Calculated properties

formula	symmetry	theory	remark	result
Zr4CoAg	P4/mmm	EAM (force field)	-	shear modulus (Hill average) 31.09 GPa; Young's modulus (Hill average) 85.07 GPa; elastic constant C11 140.3 GPa; elastic constant C12 82.49 GPa; elastic constant C13 102.4 GPa; elastic constant C33 114.5 GPa
WPtAg	P4/nmm	RPA@r²SCAN	doubtful: it includes the strain energy of another functional's geometry	energy of formation -0.1 eV/atom
K2HSBr	P21/m	PET-MAD-S 1.6 (machine-learned potential)	-	volume 28 Å³/atom
K4Cu4SeS3	Imm2	HSE06	-	lowest optical phonon at the zone centre (negative if imaginary) 57.57 cm⁻¹